| Compound | Symmetry | Functional | Result |
|---|---|---|---|
| Rb2Ag(CO3)2 | No. 12 | r²SCAN shifted to the HSE06 gap | lowest photon energy with direct absorption coefficient α_dir ≥ 10 μm⁻¹ 1.83 eV; η_max of an ideal 0.5 μm thick solar cell (direct transitions only) 25.4 % |
| bismuth rhenium oxide (Bi3ReO8) | No. 199 | r²SCAN shifted to the HSE06 gap | lowest photon energy with direct absorption coefficient α_dir ≥ 10 μm⁻¹ 4.13 eV; direct optical absorption coefficient α at λ = 589 nm 0.00 per μm; η_max of an ideal 0.5 μm thick solar cell (direct transitions only) 0.1 % |
| calcium lead fluoride (CaPbF6) | No. 225 | r²SCAN shifted to the HSE06 gap | lowest photon energy with direct absorption coefficient α_dir ≥ 10 μm⁻¹ 6.58 eV; direct optical absorption coefficient α at λ = 589 nm 0.00 per μm; η_max of an ideal 0.5 μm thick solar cell (direct transitions only) 0.0 % |
| silver palladium platinum fluoride (AgPdPtF6) | No. 102 | r²SCAN shifted to the HSE06 gap | lowest photon energy with direct absorption coefficient α_dir ≥ 10 μm⁻¹ 1.28 eV; η_max of an ideal 0.5 μm thick solar cell (direct transitions only) 32.7 % |
| RaSrMnWO6 | No. 216 | r²SCAN+U shifted to the HSE06 gap | lowest photon energy with direct absorption coefficient α_dir ≥ 10 μm⁻¹ 4.73 eV; direct optical absorption coefficient α at λ = 589 nm 0.00 per μm; η_max of an ideal 0.5 μm thick solar cell (direct transitions only) 1.7 % |
| TlMgVO4 | F-43m | r²SCAN shifted to the HSE06 gap + SOC | lowest photon energy with direct absorption coefficient α_dir ≥ 10 μm⁻¹ 5.08 eV; direct optical absorption coefficient α at λ = 589 nm 0.00 per μm; η_max of an ideal 0.5 μm thick solar cell (direct transitions only) 0.0 % |
| rock-salt RbBr | No. 225 | r²SCAN+rVV10 shifted to the HSE06 gap | lowest photon energy with direct absorption coefficient α_dir ≥ 10 μm⁻¹ 6.32 eV; direct optical absorption coefficient α at λ = 589 nm 0.00 per μm; η_max of an ideal 0.5 μm thick solar cell (direct transitions only) 0.0 % |
| C18H10O4 | No. 2 | r²SCAN+rVV10 shifted to the HSE06 gap | lowest photon energy with direct absorption coefficient α_dir ≥ 10 μm⁻¹ 2.16 eV; direct optical absorption coefficient α at λ = 589 nm 0.00 per μm; η_max of an ideal 0.5 μm thick solar cell (direct transitions only) 17.5 % |